Calculations on diffusion of N along the Cu(111)–Ti(0001) coincidence boundary (near-coincidence match 4:3, rotated through 30°, Ti layer strained in plane by -0.6% and -0.6%) with r²SCAN (remark: this method missed its lab check; an idealized interface; metastable, as the host can rebuild around the defect) yield an energy difference between substitutional N and the most stable state of N there of 0.79 eV.
With PBEsol, we obtain for N diffusion along the Σ5 (001) twist grain boundary in fcc Rh (remark: the same calculation in r2SCAN missed its lab check) an energy difference between substitutional N and the most stable state of N there of 0.70 eV and an energy difference between interstitial N and the most stable state of N there of 0.00 eV.
With r²SCAN, we obtain for N diffusion along the coincidence interface of Ru(0001) with Ti(0001) (matched at 16:13 surface cells, rotated by 13.9°, Ti strained by 2.2% and 2.2%) (remark: this method missed its lab check; an idealized interface) an energy difference between substitutional N and the most stable state of N there of 2.43 eV.
With PBEsol, we obtain for N diffusion along the Σ9 (221)[1-10] symmetric tilt grain boundary in fcc Cu (remark: the same calculation in r2SCAN missed its lab check) an energy difference between substitutional N and the most stable state of N there of 0.46 eV and an energy difference between interstitial N and the most stable state of N there of 0.00 eV.
With PBEsol, we obtain for N diffusion along the coincidence interface of Rh(111) with Ta-terminated WC-type TaN(0001) (16:13 lattice match, 13.9° rotation, strains of 1.5% and 1.5% in TaN) (remark: the same calculation in r2SCAN missed its lab check; an idealized interface) an energy difference between substitutional N and the most stable state of N there of 1.15 eV and an energy difference between interstitial N and the most stable state of N there of 0.00 eV.
With RPBE, we obtain for N diffusion along the Σ9 (221)[1-10] symmetric tilt grain boundary in fcc Ir (remark: the same calculation in r2SCAN missed its lab check) an energy difference between substitutional N and the most stable state of N there of 0.31 eV and an energy difference between interstitial N and the most stable state of N there of 0.00 eV.